r²SCAN+rVV10 predicts that tetragonal Sr:HfO2 (space group P42/nmc) with 6.25% Sr on the cation sublattice, 3.12% compensating vacancies on the O sublattice and sequential dopant filling of adjacent cation layers perpendicular to the polar phase's c axis (stress-free, Hf30Sr2O62 cell) (remark: not checked against measurements; the tetragonal cell is distorted, and is tetragonal only on average) has a Hill bulk modulus, BH of 211 GPa and a VRH shear modulus of 77 GPa. r²SCAN+rVV10 gives tetragonal (P42/nmc) HfO2 with Ca on 6.25% of the cation sites and compensating vacancies on 3.12% of the O sites (stress-free, one quasi-random Hf30Ca2O62 cell) (remark: not checked against measurements; the tetragonal cell is distorted, and is tetragonal only on average) a Hill bulk modulus, BH of 218 GPa and a VRH shear modulus of 85 GPa. PBEsol gives polar orthorhombic (Pca21) ZrO2 with Cr on 12.5% of the cation sites and compensating vacancies on 3.12% of the O sites (stress-free, one quasi-random Zr28Cr4O62 cell) (remark: not checked against measurements) a Hill bulk modulus, BH of 201 GPa and a VRH shear modulus of 85 GPa. r2SCAN predicts that polar o-phase (Pca21) ZrO2 containing uncompensated O vacancies at a site concentration of 3.12% (stress-free, Zr32O62 cell) (remark: not checked against measurements) has a Hill bulk modulus, BH of 198 GPa and a VRH shear modulus of 104 GPa.